compound; space group; functional; net magnetic moment μ [μB/atom]
LiZn4P3; I-4m2; r2SCAN+rVV10; 0.00
Na2SiSe3; C2/m; DFT (r2SCAN); 0.00
Cu4TlS3; P4/mmm; hybrid DFT (HSE06); 0.00
ScCaTlF6; F-43m; r2SCAN0; 0.00